{"compound": "CaO6Sc2Ti", "space_group": "No. 148", "method": "SevenNet-0 (machine-learned potential)", "bulk elastic modulus [GPa]": 94}